First-principles data

## Sc2S (P63/mmc, #194)
r²SCAN results
permittivity at 633 nm (ε1): 2.9
permittivity at 633 nm (ε2): 11